DFT results

r2SCAN run on intermetallic Y₂RhCu (Amm2, No. 38) finished: plasma frequency ωp = 4.22 eV, Fermi velocity vF (rms) = 4.54 ×10⁵ m/s, product of resistivity and mean free path = 13.3 ×10⁻¹⁶ Ω m², minimum plasma frequency = 3.42 eV, maximum plasma frequency = 4.86 eV, electrical resistivity times electron mean free path (ρ·λ) for transport along the best axis = 10.3 ×10⁻¹⁶ Ω m²